orthorhombic TiZr2Pt (Ama2, no. 40), in the unit cell of TiNb2Pt by r²SCAN => average nearest-neighbour interatomic distance 2.608 angstrom, average Zr-site bond length (14 nearest neighbors) 2.980 angstrom